At the HISS level, Si substituting for Ga near the SiO2/GaN interfaces on both polar faces (SiO2/GaN interface 1, gallium-polar (0001) orientation of the GaN, 3.3 Å into the GaN) (remark: one site in one model; the same calculation in HSE06 missed its lab check) shows an Et − Ev (+1/0), GaN of 3.42 eV.